r2SCAN gives a 2D slab of ordered InSe$_{0.5}$S$_{0.5}$ (uniaxially strained in-plane by +4%, normal to a shortest lattice vector) a m$_{e}$* of 0.21 mₑ.
LDA gives L10 CuNi in P4/mmm an E$_{form}$ of 0.06 eV per atom.
PBE predicts that wurtzite CdS in P63mc has a calculated E$_{g}$ (direct) of 1.104 eV. Measurements on it find a band gap of 2.4 eV (greenockite).
PBEsol predicts that rock-salt cadmium(II) selenide (remark: doubtful) has an electronic density of states near the Fermi level (within about 0.2 eV) of 0.199 states/eV per atom.